DFT results

At the DFT (r2SCAN) level, Ir₂ZnSn₂ (P-3m1) shows a formation energy of -0.23 eV per atom.
According to DFT-PBE, Lu₂Hf₂SiS₃ (P6₃/mmc) (no spin) has a formation energy of -1.30 eV per atom.
According to DFT-PBE, CuB6S2 (C2/m) has a formation energy of -0.11 eV per atom.
According to r2SCAN+rVV10, PbFCl-type barium fluoroiodide has a formation energy of -3.24 eV per atom.
According to HSE06+D3, Sc2OCl (P-3m1) has a formation energy of -2.36 eV per atom.
According to DFT (r2SCAN), LaRu₃Si₂ (P6/mmm) has a formation energy of -0.69 eV per atom.
According to DFT (r2SCAN), VIrPt₂ (Cmcm) has a formation energy of -0.45 eV per atom.
According to DFT (r2SCAN), LiBaNbO₄ (P4/nmm) has a formation energy of -2.90 eV per atom.